r²SCAN run on hcp Ru(10-10) with one adsorbed Ru atom per cell, termination whose next layer down is at a depth of 0.78 Å, surface supercell area 92 Å² finished: average adsorbate–substrate Ru–Ru bond length = 2.51 Å